Simulation summary

1. NbPtP2F2 (P3m1, #156), under an applied pressure of 1.5 GPa: rev-vdW-DF2 volume 16.3 Å³ per atom